Simulation summary

| Crystal | Space group | System | Method | Mean nearest-neighbour (NN) spacing [Å] | Average Ga-site bond length (4 nearest neighbors) [Å] |
|---|---|---|---|---|---|
| BaGaSiF | P4/nmm | constrained to the BaAlSiF lattice | r2SCAN | 2.601 | 2.574 |